DFT results

bare β-Ga2O3(010), ordered monolayer of the sulfonic acid C6H6O3S (R-SO3H → RSO3* + H*, R = phenyl, H* on a surface anion) | rev-vdW-DF2 (remark: this kind of calculation missed its lab check) | molecular areal density of lowest energy per molecule (candidates 1.46, 2.91 and 4.37): 1.46 molecules/nm²
reactant complex of the gas-phase ligand exchange Cu(P(CH3)3)(acac) + AlCl3 → Cu(P(CH3)3)Cl + Al(acac)Cl2, singlet; acac: acetylacetonate | r²SCAN-D4//ωB97X-D3(BJ) (remark: not checked against measurements) | enthalpy relative to the separated reactants at 298 K: -203.0 kJ mol⁻¹
amorphous In-Ga oxide (In:Ga = 2:1), In atom (bonded to 6 O at 2.10 to 2.38 Å), defect-free, quenched sample 4 | HSE06 on r²SCAN geometries (remark: such values missed their lab check, which had only other elements; a learned potential made the glass) | ¹¹⁵In quadrupolar coupling constant C_Q: -177 MHz
cubic Zn$_{7}$MgSe$_{8}$ (#216), P substituting for Mg (PMg), ordered alloy | DD-RSH-CAM | emission FWHM at room temperature for hole capture in charge state 0: 0.51 eV
Co_4/m-WO$_{3}$(001) (clean surface), not reacted with the substrate | DFT-PBEsol (remark: the same calculation in r2SCAN+rVV10 missed its lab check; an atom lies within the surface; the heaped form may be barely stable, or a saddle) | energy change on going from the flat-lying to the heaped or upright form: 0.77 eV
BAs (F-43m), under a constant hydrostatic tension of 2 GPa, in tension along [111], other stresses relaxed, stress and strain counted from the hydrostatic state | DFT-PBEsol | true stress at 1% elongation: 3.14 GPa | true stress at 2.5% elongation: 7.54 GPa | true stress at 5% elongation: 14.1 GPa | true stress at 7.5% elongation: 19.4 GPa | true stress at 10% elongation: 23.5 GPa | true stress at 12.5% elongation: 26.1 GPa
amorphous GaZnO_x (Ga/Zn = 1/2), O atom (bonded to 1 Ga and 2 Zn; 3.38 Å from the defect) at an O vacancy (charge 0; the missing O was bonded to 1 Ga and 3 Zn; nearest metals Zn at 1.4 Å, Ga at 1.7 Å, Zn at 1.9 Å, Zn at 2.4 Å and Zn at 3.4 Å) | HSE06 on r²SCAN geometries (remark: such values missed their lab check; a learned potential made the glass) | ¹⁷O NMR quadrupolar coupling parameter C_Q: 4.97 MHz
a-In-Sn-Zn-O (In:Sn:Zn = 4:1:1) containing an H_i defect, charge: -1, H–In bonds: 1.82 Å and 1.91 Å, nearest O to H: 2.48 Å | DFT-r2SCAN (remark: a learned potential made the glass; this method's wavenumbers just missed their lab check) | ω$_{max}$ of H (harmonic): 1671 cm⁻¹ | Bader net charge on hydrogen: -0.42 e